DFT results

hexagonal Ge2Bi2Te5 (P-3m1), -1.6% biaxial strain in the (0001) plane by r2SCAN meta-GGA => harmonic mean of the directional hole effective masses 0.138 m₀